| formula | symmetry | system | functional | remark | result |
|---|---|---|---|---|---|
| Re2STe3 | P-1 | Se substituting for S, 1 in 6 | rev-vdW-DF2 | - | calculated maximum bandgap in the neighbourhood of the Fermi energy 0.436 eV; calculated E$_{LUMO}$ − E$_{HOMO}$ 0.436 eV |
| triclinic Mg$_{10}$LaPd$_2$ | #2 | point defect $\mathrm{v_{Mg}}^{0}$ (8-fold site), 26-atom supercell, referenced to the pure elements | r²SCAN+SOC | doubtful: it includes the strain energy of another functional's geometry | E$_{form}$ 0.9 eV |
| tetragonal RuNi$_3$Al$_4$ | #123 | point defect $\mathrm{Pt_{Ni}}$ (next to 8 Al and 6 Ni), site fraction 1/12 | r2SCAN | - | length of lattice vector a 2.972 Å; lattice constant c 11.20 Å; mean dopant-site bond length (CN = 14) 2.710 Å; relative change in volume per atom 1.397 % |
| orthorhombic WMo$_3$S$_4$Se$_4$ | #25 | - | HSE06 | - | calculated maximum bandgap in the neighbourhood of the Fermi energy 1.308 eV; calculated E$_{LUMO}$ − E$_{HOMO}$ 1.308 eV |
| Ge$_2$SSe | - | point defect $\mathrm{v_{Se}}^{0}$ in a sheet, 32-atom host supercell | PBEsol | - | IP 4.5 eV |
| Cs2WOBr3Cl2 | Fmm2 | - | r2SCAN | doubtful: the average over energy may be far from the value at the Fermi level itself, and can even change the other way | density of states N(E) averaged over approximately E$_F$ ± 0.4 eV 0.292 states/eV per atom |
| hexagonal Hf$_4$C$_2$AsTe | #187 | point defect $\mathrm{Ti_{Hf}}$ (site 1 of 2), site fraction 1/16 | HSE06 | - | ΔE$_{sub}$ 0.4 eV |
| monoclinic B$_5$As$_3$Sb$_2$ | #5 | - | PET-MAD-S 1.6 (machine-learned potential) | - | atomic volume 15 Å³ per atom |
| hexagonal Sc$_2$Fe$_3$Al | #194 | (10-10) face, thickness t = 4.3 Å | r2SCAN | - | surface energy per unit area 1.7 J/m² |
| monoclinic Ti$_2$V$_3$Si$_4$ | #14 | (100) face, thickness t = 12.1 Å | HSE06 | - | electron work function 4.8 eV |
| tetragonal V$_2$CrCo | #123 | point defect $\mathrm{Fe_{Co}}$, site fraction 1/8 | r2SCAN | doubtful | density of states N(E) averaged over approximately E$_F$ ± 0.4 eV 0.745 states/eV per atom; spin polarisation in the vicinity of the Fermi level 62.26 %; net spin magnetisation per cell 7.801 μ_B; largest on-site spin moment 1.270 μ_B |
| tetragonal Y$_3$Au$_2$Ga | #123 | - | r2SCAN | - | heat of formation -0.9 eV per atom |